Calculated properties

| Crystal | Space group | Case | Functional | Distance from N to its nearest atom (at the core, charge +1) [Å] | Löwdin charge of N (at the core, charge +1) [e] | Distance of its best site from the core's centre (charge +1) [Å] | Excess Voronoi volume of its best site in the clean core (charge +1) [%] |
|---|---|---|---|---|---|---|---|
| CSi | F-43m | N_Si at the Si core of the 30° Shockley partial dislocation, Burgers vector 1/6⟨112⟩, line along ⟨110⟩, glide plane (111), core structure: glide set, with its core atoms paired along the line, one defect per 12.3 Å of line | r2SCAN | 1.59 | -0.17 | 0.6 | 11.1 |